Calculated properties

AlN:C (P63mc, [C] = 3.0×10²¹ cm⁻³, 6.25% of Al sites), neutral-dopant supercell, cell held at the pristine r2SCAN lattice, mirror-only site symmetry, spin-orbit coupling omitted
functional: HSE06 on r2SCAN geometries
remark: not checked against measurements
calculated centre of gravity of the lowest majority-spin impurity band in the gap above the valence-band edge: 0.50 eV
calculated onset of the lowest majority-spin impurity band in the gap relative to E_VBM: 0.21 eV
calculated lowest majority-spin in-gap IB top above the VBM: 0.66 eV
filling fraction of the lowest in-gap impurity band in the majority spin channel: 100 %
C character of the lowest majority spin in-gap impurity band: 2 %
projection onto C's neighbours of the lowest-lying spin-majority in-gap impurity band: 64 %

MgZnO2 (Pmc21) with Mo on 6.25% of the Mg sites (1.3×10²¹ cm⁻³), ordered alloy, periodic array of neutral dopants, at the undoped r2SCAN lattice, site symmetry 1, no spin-orbit coupling
functional: HSE06 on r2SCAN geometries
remark: not checked against measurements; another form is close in energy, and other methods may prefer it
calculated centre of gravity of the lowest majority-spin impurity band in the gap above the valence-band edge: 1.87 eV
calculated onset of the lowest majority-spin impurity band in the gap relative to E_VBM: 1.78 eV
calculated lowest majority-spin in-gap IB top above the VBM: 1.96 eV
filling fraction of the lowest in-gap impurity band in the majority spin channel: 100 %
Mo character of the lowest majority spin in-gap impurity band: 75 %
projection onto Mo's neighbours of the lowest-lying spin-majority in-gap impurity band: 18 %

InGaZnO4 (R3m) containing 1.4×10²¹ cm⁻³ of Te_Ga defects (11.1% of Ga sites), Ga and Zn ordered into separate layers, periodic C1h impurity centers in the neutral charge state, lattice vectors from r2SCAN before doping, SOC off
functional: r2SCAN
remark: not checked against measurements; another form is close in energy, and other methods may prefer it
calculated centre of gravity of the lowest majority-spin impurity band in the gap above the valence-band edge: 0.24 eV
calculated onset of the lowest majority-spin impurity band in the gap relative to E_VBM: 0.01 eV
calculated lowest majority-spin in-gap IB top above the VBM: 0.30 eV
filling fraction of the lowest in-gap impurity band in the majority spin channel: 100 %
Te character of the lowest majority spin in-gap impurity band: 19 %
projection onto Te's neighbours of the lowest-lying spin-majority in-gap impurity band: 50 %